Computed values

Task: estimate the PBEsol ΔSCF on r2SCAN+rVV10 geometries result for a surface Al atom (bonded to 6 O; 0.6 Å below the adsorbate-free surface's top heavy atom) beside intact adsorbed AlEt3 on bare α-Al2O3 (0001) substrate (coverage = 0.73/nm2) (remark: its lab check passed, but had no case like this; at best metastable, as a reacted form is lower).
Answer: core-level Al 2p3/2 binding-energy shift (relative to the substrate's own line) 0.03 eV